bare (110) face of tungsten, reaction Mo(cht)(CO)3 → Mo(cht)(CO)2* + CO* (Mo(cht)(CO)3 = tricarbonyl(cycloheptatriene)molybdenum) at a full inhibitor layer of acetic acid (bound by AcOH → C2H3O2* + ½ H2; 7.4 per nm²), less one molecule per cell,, 1.48 nm² slab cell, gas phase at 10 Pa by transition-state theory on optB88-vdW//r²SCAN+rVV10 (remark: not checked against measurements; a lower path may exist; an unconfirmed saddle; with estimated vibrations) => Arrhenius activation energy referenced to the adsorbed state at 250 °C 1.79 eV, log10(k/s⁻¹) from the adsorbed state at 250 °C -7.5, log10 kr (reverse reaction, kr in s⁻¹) at 250 °C -5.4, log10 of the reactive uptake coefficient at 250 °C -20.3
gas-phase elimination of atomic fluorine from TaHF⁺ yielding TaH⁺ by ωB97M-V//ωB97X-D3(BJ) (remark: not checked against measurements) => reaction energy for dissociation at 0 K 6.08 eV
elementary step CH2CHCCH* + * → CHCHCCH* + H* on Mo(110) by harmonic transition-state theory on optB88-vdW//rev-vdW-DF2 (remark: the same calculation in rev-vdW-DF2 missed its lab check on barriers) => 200 °C forward rate constant, log10(k/s⁻¹) 8.7, 300 °C forward rate constant, log10(k/s⁻¹) 9.6, 400 °C forward rate constant, log10(k/s⁻¹) 10.1, log10 of the backward rate constant in site⁻¹ s⁻¹ at 300 °C and unit coverages 5.7, log10 of the reactive sticking coefficient at 300 °C 0.0
a shorted capacitor of polar (Pca21) ZrO2 (111) between N-ended MoN(0001) electrodes, 6 cation planes thick, NiAs-type MoN strained to fit the film, abrupt single-domain model, polarization counted from cubic fluorite, at the interface that the polarization points away from by r²SCAN+rVV10 (remark: not checked against measurements; an electrode reconstructed; the film became distorted at an interface) => interfacial Zr–Mo contact density (Zr in the film, Mo in the electrode) 6.6 per nm², minimum distance between Zr in the film and Mo in the electrode 3.62 Å, average Zr(film)–Mo(electrode) contact distance 3.78 Å
amorphous Ga2O3, O atom (neighbours Ga at 1.81 Å (which has 4 O), Ga at 1.87 Å (5 O), Ga at 2.01 Å (5 O); 2.74 Å from the defect) at an O vacancy holding one H (charge 0; as H on metal; the missing O was bonded to 2 Ga; nearest metals Ga at 1.2 Å, Ga at 2.2 Å, Ga at 3.2 Å, Ga at 3.5 Å and Ga at 3.5 Å) by HSE06 on r²SCAN geometries (remark: a learned potential made the glass; this form is never the stable one in HSE06) => s contribution to the local spin moment in the PAW sphere 0.004 electrons, p component of the local spin magnetization in the PAW sphere 0.025 electrons
amorphous ternary oxide containing indium and gallium in a mole ratio of 2 to 1, O atom (bonded to 2 In and 1 Ga at 1.94 to 2.16 Å), pristine, quenched model 1 by DFT-r2SCAN (remark: such values missed their lab check; a learned potential made the glass) => ¹⁷O quadrupolar coupling constant C_Q 4.51 MHz, quadrupole asymmetry parameter η 0.30
an isolated pair of neutral Xe and Bi atoms, lowest electronic state found, relative to the separate atoms by scalar-relativistic LDA (remark: not checked against measurements; lacks spin-orbit coupling, which matters here) => E_int at R = 1.2 Å 174.1 eV, E_int at R = 1.3 Å 119.1 eV, E_int at R = 1.4 Å 82.79 eV, E_int at R = 1.5 Å 58.12 eV, E_int at R = 1.6 Å 40.99 eV, E_int at R = 1.8 Å 20.38 eV
gas-phase ion-pair formation e⁻ + AsH2Ph → AsHPh⁺ + H⁻ + e⁻ by B2GP-PLYP-D3(BJ)//ωB97X-D3(BJ) (remark: not checked against measurements) => thermodynamic threshold (T = 0 K) 9.88 eV
amorphous-phase InGaZnO4, Zn atom (bonded to 4 O at 1.92 to 2.08 Å), pristine, quenched model 7 by HSE06 on r²SCAN geometries (remark: such values missed their lab check; a learned potential made the glass) => ⁶⁷Zn quadrupole coupling C_Q (eQV_zz/h) 17.9 MHz
free-standing (01-11) film of 6 cation layers cut from hexagonal (P-3m1) La2O3, 5 H2O adsorbed per side per 55 Å², (2×1) surface unit cell, indices of the 3.9 × 3.9 × 6.1 Å bulk cell by one-shot HSE06 on r²SCAN+rVV10 orbitals and geometries (remark: the same calculation in r2SCAN+rVV10 missed its lab check) => E_surf (mean of both faces, relative to the crystal and free H2O at 0 K) -0.7 J/m^2, [E(slab + n H2O) − E(bare slab) − n E(H2O)]/n -0.907 eV
rhodium aluminide (RhAl) (Pm-3m, cubic), boron interstitial, B in its ground-state site, adjacent to 2 Rh and 4 Al, alpha-rhombohedral boron as the reference state by RPBE on rescaled r²SCAN geometries (remark: not checked against measurements) => solution energy E_sol excluding zero-point energy 3.58 eV
elementary step CH3C(CH)NCHCHNC(CH)CH3* → CH3C(CH)NCHCHN* + CH3CCH* on NiAl(110) with mixed Al/Ni termination by r²SCAN+rVV10//rev-vdW-DF2 (remark: not checked against measurements) => ΔrE for separately adsorbed species -0.50 eV
CaF2(111), ligand transfer F* + AlCl(CH3)2 → Cl* + AlF(CH3)2, which hands Cl to a top Ca atom (originally bonded to 7 F), 1.52 nm² cell by ωB97M-V//r²SCAN+rVV10 (remark: not checked against measurements) => adsorption energy before reaction (negative if bound) -1.74 eV, ΔE_rxn (separated reactants → separated products) -0.42 eV, ΔE_rxn (separated reactants → adsorbed products, before desorption) -2.20 eV, product desorption energy 1.79 eV
amorphous ternary oxide containing gallium and zinc in a mole ratio of 1 to 2, O atom (neighbours Ga at 1.86 Å (which has 4 O), Zn at 2.01 Å (3 O), Zn at 2.05 Å (4 O), Zn at 2.15 Å (4 O); 2.57 Å from the defect) at an O vacancy holding one H (charge -1; as H on metal; the missing O was bonded to 1 Ga and 3 Zn; nearest metals Zn at 1.5 Å, Zn at 1.6 Å, Zn at 1.8 Å, Zn at 2.0 Å and Zn at 3.3 Å) by HSE06 on r²SCAN geometries (remark: such values missed their lab check; a learned potential made the glass; metals trap two of the electrons, and in HSE06 such forms are almost never as stable as charge +1) => ¹⁷O quadrupolar coupling constant C_Q -2.65 MHz, quadrupole asymmetry parameter η 0.23
bare Ru(0001), reaction AlMe3 → C3H8Al* + H* (by C-H scission; AlMe3 = trimethylaluminium) at a full inhibitor layer of acetic acid (bound by AcOH → C2H3O2* + ½ H2; 7.6 per nm²), 1.57 nm² cell, gas at 10 Pa by transition-state theory on r²SCAN+rVV10 (remark: not checked against measurements; from a constrained structure, not a true saddle; the inhibitors move aside, over an unknown barrier; with estimated vibrations) => log10 of the attempt frequency for reaction from the adsorbed state in s⁻¹ at 250 °C 13.1, log10(k/s⁻¹) from the adsorbed state at 250 °C -16.6
third transition state in the aqueous cleavage of the Si-N bond of Si(NH2)3-NH2 (a cluster model of silicon nitride) by water (helped by ethylenediamine), 3 further explicit waters, etchant at 1 mol/L, associative path; at this point: Si-N breaks by B3LYP-D4/C-PCM => Si–N(leaving group) distance 2.471 Å, modulus of the imaginary frequency ωi 158 cm-1
monoclinic hafnia, hydrogen–hydrogen defect pair (H_{i}–H_{i}), N↑ − N↓ equivalent to 1 μB at q = +1 and 0 μB at q = 0, higher-lying local minimum at q = +1 by DFT-HSE06 (remark: one charge is never the lowest (negative U); such values missed their lab check) => Franck–Condon energy EFC in final charge state 0, from the ground-state geometry of initial charge state +1 4.37 eV
aqueous reaction of water with the SiGe model cluster SiH(GeH3)(SiH3)-GeH3 that breaks the Si–Ge bond, +3 explicit H2O, pure H2O, associative by PBE0-D3(BJ)/SMD//B3LYP-D4 (remark: this method missed its lab check; no saddle was found, so a constrained structure stands in for it) => Gibbs energy at 25 °C of the second transition state, where the silicon–germanium bond breaks, referenced to infinitely separated reactants 124.1 kJ mol⁻¹
gas-phase dissociation Si(OH)3(OEt)⁺ → Si(OH)3 + OEt⁺ (rearranged) by ωB97M-V//ωB97X-D3(BJ) (remark: not checked against measurements) => reaction energy for dissociation at 0 K 1.89 eV
otherwise H-terminated Ge(001)-(2×1), reaction SiCl4(g) → SiCl3* + Cl* (dissociative adsorption) at the two atoms of one dimer (bare Ge and bare Ge), surface cell area 2.56 nm² by r²SCAN+rVV10 => product-state bond length of the newly formed Si–Ge bond 2.37 Å, product-state bond length of the newly formed Cl–Ge bond 2.19 Å
rocksalt (RS) Al0.75Sc0.25N supercell with 12.5 substitutional Zn atoms per 100 cation sites and 4.17 compensating vacancies per 100 N sites, cell and ions relaxed to zero stress, single Al30Sc12Zn6N46 SQS cell by r²SCAN+rVV10 => ECN(Al) 5.6, mean bond distance of Al to its bonded neighbours 2.046 Å, ECN(Sc) 5.8, mean bond distance of Sc to its bonded neighbours 2.165 Å, ECN(Zn) 5.0, mean bond distance of Zn to its bonded neighbours 2.119 Å
SiCl2I2* → SiClI2* + Cl* on the Si-terminated NbSi2(10-12) surface by rev-vdW-DF2 (remark: this method missed its lab check; only an estimate, as no saddle converged) => energy barrier for the surface reaction from the adsorbed initial state 0.22 eV, ETS relative to the gas-phase reactant -0.47 eV
pyrite-type nickel diarsenide, after r2SCAN structural relaxation by LAK => vF (Fermi-surface average) 3.71 ×10⁵ m/s
HZO (HfZrO4) (Pc, monoclinic), iron-on-hafnium substitution, polar orthorhombic phase, Hf and Zr in alternate (001) planes, charge 0, spin 3, about C1 symmetry, nucleus: Hf with 7 O at 2.02 to 2.31 Å, 4.0 Å from the atom with the most spin by r²SCAN on HSE06 geometries (remark: hardly checked against measurements for such a metal; a lower, rearranged state exists; the isotropic part lacks core polarization) => isotropic component of the ¹⁷⁷Hf hyperfine tensor -1.92 MHz, dipolar ¹⁷⁷Hf hyperfine coupling constant T (A∥ = a_iso + 2T) 0.04 MHz
thermal ALD of MoSi2 on Si-terminated tetragonal MoSi2(112) using MoF5 and then Si2H6, doses: 10 Pa for 2 s then 100 Pa for 10 s, with 5 s purges by a mean-field microkinetic model on r²SCAN+rVV10//rev-vdW-DF2 (worse than guessing on published processes) (remark: this model missed its lab check; growth from the precursor alone may be false; saturation is unsure, as dense layers rebuild the surface; no growth of MoSi2; that may be false, as this functional puts deposition too far uphill; not yet steady) => net Mo deposition per ALD cycle at 100 °C 0.072 atoms/nm², net Si deposition per ALD cycle at 100 °C 0.00 atoms/nm²
amorphous phase of In-Ga-Zn-O with 2:1:3 cation stoichiometry, O atom (neighbours Ga at 1.97 Å (which has 4 O), Zn at 1.98 Å (3 O), Zn at 1.98 Å (4 O), Zn at 2.06 Å (4 O); 2.48 Å from the defect) at an O vacancy (charge +1; the missing O was bonded to 2 In, 1 Ga and 1 Zn; nearest metals In at 1.9 Å, Zn at 2.2 Å, Ga at 2.3 Å, In at 2.8 Å and Zn at 3.7 Å) by HSE06 on r²SCAN geometries (remark: not checked against measurements; a learned potential made the glass; this form is never the stable one in HSE06) => ¹⁷O a_iso -42.3 MHz, oxygen-17 principal hyperfine parameter A of smallest magnitude -33.4 MHz, oxygen-17 principal hyperfine parameter A of intermediate magnitude -33.9 MHz, largest-magnitude ¹⁷O A-tensor principal component -59.5 MHz
indium(III) nitride (InN) (P6_3mc, hexagonal), γ-line for a rigid shift of 1/3[-12-10] on the (10-10) plane, d = 2.05 Å between the planes either side of the cut, nh = 10×10²⁰ cm^-3 by DFT-r2SCAN (remark: not checked against measurements) => γ_usf with in-plane atomic positions held fixed and relaxation along the plane normal 1481 mJ/m², normalised shear displacement at the peak of the γ-line, out-of-plane relaxation only 0.5, ideal shear strength (atoms relaxed only normal to the slip plane) 13.75 GPa
interstitial C near the interface of SiO2 on the polar faces of 4H-SiC, 2.1 Å into the amorphous SiO2 from interface 1, the Si face, (0001), of 4H-SiC against SiO2, bonded to 1 O at charge +2, bonded to 1 H + 1 O + 1 Si at charge -1, Fermi level at the VBM of 4H-SiC, against graphite by DFT-HSE06 (remark: one site in one model; the defect moves or rebonds away from this site; its depth differs with its charge; not checked against measurements) => formation energy (q = +2) 0.92 eV
adsorbate-free Co (0001) facet, surface Co atom (bonded to 9 Co, and to Pt of the adsorbate; 0.1 Å below the adsorbate-free surface's top heavy atom) beside reacted Pt(MeCp)Me3 (split into C7H10Pt (on Co) and 2 × CH3 (on Co)), θ = 1.19 nm⁻² by r²SCAN ΔSCF on r²SCAN+rVV10 geometries (remark: its lab check passed, but had no case like this; its calibration, in a metal, may not carry over; other products may be lower; about the mean of a spin-split line) => binding energy Eb of the cobalt 2p3/2 level with respect to the Fermi energy after calibration to one experimental line 778.51 eV
α-Al2O3 (R-3c), Ir on Al's site, net spin 2 μB at charge +2 and 1 μB at charge +1 by HISS (remark: this method missed its lab check) => (+2/+1) CTL above the VBM 1.47 eV, (+2/+1) CTL below the CBM 7.98 eV
defect complex V_O + 2 H near the heterointerface of an amorphous Al2O3 film on amorphous InGa3Zn2O8, within non-crystalline InGa3Zn2O8, 2.6 Å from interface no. 1 by DFT-r2SCAN (remark: one site in one model; includes a wider rearrangement of the stack; a lower structure may be missing; the passivant doesn't stay bonded at the defect; an unsure charge correction; its depth differs with its charge; not checked against measurements) => passivation energy gain relative to 2 free H atoms (positive = bound), for the Fermi level at EV in a-InGa3Zn2O8 8.93 eV, energy released on binding 2 free H atoms, for EF at mid-gap of amorphous InGa3Zn2O8 7.22 eV
gaseous c-C6H12, name: cyclohexane by PBE0-D3(BJ)//ωB97X-D3(BJ) => vertical ionization energy 10.21 eV, AIE 9.46 eV